First-principles data

## adlayer of dmbd on Ru(10-11), 1.59 nm² cell, dmbd: 2,3-dimethylbutadiene
r2SCAN+rVV10//rev-vdW-DF2 results
remark: not checked against measurements
integral adsorption energy per adsorbate at 0.6 nm⁻² (negative if bound): -3.14 eV
integral adsorption energy per adsorbate at 1.3 nm⁻² (negative if bound): -3.09 eV
integral adsorption energy per adsorbate at 1.9 nm⁻² (negative if bound): -2.97 eV
integral adsorption energy per adsorbate at 2.5 nm⁻² (negative if bound): -2.88 eV
integral adsorption energy per adsorbate at 3.2 nm⁻² (negative if bound): -2.30 eV
integral adsorption energy per adsorbate at 3.8 nm⁻² (negative if bound): -1.89 eV